HSE06 on r²SCAN+rVV10 geometries gives antipolar orthorhombic (Pbca) Hf0.75Zr0.25O2 with Mg on 6.25% of the cation sites and compensating vacancies on 3.12% of the O sites (stress-free, one quasi-random Hf23Zr7Mg2O62 cell) (remark: not checked against measurements) a HOMO energy relative to the polar Pca2_1 phase, anion-aligned of -0.06 eV and an anion-aligned conduction band edge, with the polar Pca21 phase's conduction band edge as zero of 0.05 eV.